## zinc blende germanium carbide
PET-OMat-S (machine-learned potential) results
ΔH_mix from the Fd-3m end members C and Ge: 366.2 meV/atom

## C3Ge in P-4m2
PET-OMAD-S (machine-learned potential) results
remark: doubtful: the cell and its end members may not have kept one structure
ΔH_mix from the Fd-3m end members C and Ge: 798.4 meV/atom